First-principles data

With DFT-HSE06, we obtain for Si on Al's site in GaAlSb2 in P-4m2 (an ordered alloy) (remark: this method missed its lab check) a most positive thermodynamically stable charge state of 1 e and a lowest stable charge state q of 0.00 e.